Calculated properties

When an ordered monolayer of the alcohol C10H5F17O (R-OH → RO* + ½ H2, R = 1H,1H,2H,2H-perfluorodecyl) on bare (111)-oriented aluminum surface is calculated with r2SCAN+rVV10 on rev-vdW-DF2 geometries (remark: not checked against measurements; a thicker slab binds a little more weakly; a small difference, which magnifies errors), the incremental reaction energy per added molecule (2.42 → 2.90 nm⁻², negative if exothermic) is -0.9 eV and the incremental reaction energy per added molecule (2.90 → 3.63 nm⁻², negative if exothermic) is -2.2 eV. When an ordered monolayer of the thiol C8H18S (R-SH → RS* + H*, R = octyl, H* on a surface anion) on bare (110) surface of RuO2 is calculated with BEEF-vdW on rev-vdW-DF2 geometries (remark: not checked against measurements; r2SCAN+rVV10's magnetism here may be an artefact; a small difference, which magnifies errors; at one density or more, without spin, though the layer may be magnetic), the incremental reaction energy per added molecule (2.55 → 3.40 nm⁻², negative if exothermic) is -1.6 eV. When an ordered monolayer of the carboxylic acid C3H6O2 (R-COOH → RCOO* + ½ H2, R = ethyl) on bare (111)-oriented silver surface is calculated with r2SCAN+rVV10 on rev-vdW-DF2 geometries (remark: not checked against measurements; a small difference, which magnifies errors), the incremental reaction energy per added molecule (3.97 → 4.63 nm⁻², negative if exothermic) is -0.3 eV and the incremental reaction energy per added molecule (4.63 → 5.56 nm⁻², negative if exothermic) is -0.9 eV. We ran rev-vdW-DF2 on an ordered monolayer of the phosphonic acid C18H39O3P (R-PO(OH)2 → RPO3H* + ½ H2, R = octadecyl) on bare (0001)-oriented ruthenium surface (remark: not checked against measurements; a small difference, which magnifies errors) and found that its incremental reaction energy per added molecule (3.17 → 3.97 nm⁻², negative if exothermic) is -4.0 eV and its incremental reaction energy per added molecule (3.97 → 4.54 nm⁻², negative if exothermic) is -3.9 eV. We ran r2SCAN+rVV10 on rev-vdW-DF2 geometries on an ordered monolayer of the phosphonic acid C10H6F17O3P (R-PO(OH)2 → RPO3H* + H*, R = 1H,1H,2H,2H-perfluorodecyl, H* on a surface anion) on clean rutile GeO2(110) (remark: not checked against measurements; sensitive to the slab's thickness; a small difference, which magnifies errors; at one density or more, protons moved, so the layer isn't quite the equation's product) and found that its incremental reaction energy per added molecule (2.24 → 2.80 nm⁻², negative if exothermic) is -4.0 eV. When an ordered monolayer of the thiol C11H25NS (R-SH → RS* + ½ H2, R = 11-aminoundecyl) on bare (110) surface of NiAl is calculated with optB88-vdW on rev-vdW-DF2 geometries (remark: not checked against measurements; a small difference, which magnifies errors), the incremental reaction energy per added molecule (3.46 → 4.33 nm⁻², negative if exothermic) is -2.1 eV. We ran rev-vdW-DF2 on an ordered monolayer of the alcohol C10H5F17O (R-OH → RO* + ½ H2, R = 1H,1H,2H,2H-perfluorodecyl) on bare (110)-oriented tantalum surface (remark: not checked against measurements; a small difference, which magnifies errors) and found that its incremental reaction energy per added molecule (2.61 → 3.26 nm⁻², negative if exothermic) is -3.2 eV and its incremental reaction energy per added molecule (3.26 → 3.72 nm⁻², negative if exothermic) is -1.8 eV. We ran optB88-vdW on rev-vdW-DF2 geometries on an ordered monolayer of the amine C8H19N (R-NH2 → RNH2*, R = octyl) on bare rutile SnO2(110) (remark: not checked against measurements; sensitive to the slab's thickness; a small difference, which magnifies errors) and found that its incremental reaction energy per added molecule (2.33 → 3.11 nm⁻², negative if exothermic) is -2.1 eV. When an ordered monolayer of the phosphonic acid C6H7O3P (R-PO(OH)2 → RPO3H* + H*, R = phenyl, H* on a surface anion) on bare tetragonal SrTiO3(001), SrO-ended is calculated with r2SCAN+rVV10 on rev-vdW-DF2 geometries (remark: not checked against measurements; a small difference, which magnifies errors; at one density or more, protons moved, so the layer isn't quite the equation's product; at one density or more, includes a rearrangement of the surface), the incremental reaction energy per added molecule (2.20 → 3.30 nm⁻², negative if exothermic) is -2.5 eV. When an ordered monolayer of the amine C10H6F17N (R-NH2 → RNH2*, R = 1H,1H,2H,2H-perfluorodecyl) on clean wurtzite ZnO(10-10) is calculated with optB88-vdW on rev-vdW-DF2 geometries (remark: not checked against measurements; a small difference, which magnifies errors), the incremental reaction energy per added molecule (1.99 → 2.39 nm⁻², negative if exothermic) is -2.6 eV and the incremental reaction energy per added molecule (2.39 → 2.98 nm⁻², negative if exothermic) is -2.8 eV. When an ordered monolayer of the aminosilane C12H29NSi (O-H* + R-SiMe2(NMe2) → O-SiMe2R* + HNMe2, R = octyl) on Si(111), with one OH on each top Si atom is calculated with BEEF-vdW on rev-vdW-DF2 geometries (remark: not checked against measurements; a small difference, which magnifies errors; at one density or more, includes a rearrangement of the surface), the incremental reaction energy per added molecule (2.61 → 3.13 nm⁻², negative if exothermic) is 2.0 eV. When an ordered monolayer of the amine C6H7N (R-NH2 → RNH2*, R = phenyl) on bare (111)-oriented platinum surface is calculated with r2SCAN+rVV10 on rev-vdW-DF2 geometries (remark: not checked against measurements; a small difference, which magnifies errors; at one density or more, not every molecule is bonded to the surface), the incremental reaction energy per added molecule (3.75 → 4.28 nm⁻², negative if exothermic) is -1.0 eV and the incremental reaction energy per added molecule (4.28 → 5.00 nm⁻², negative if exothermic) is -0.3 eV.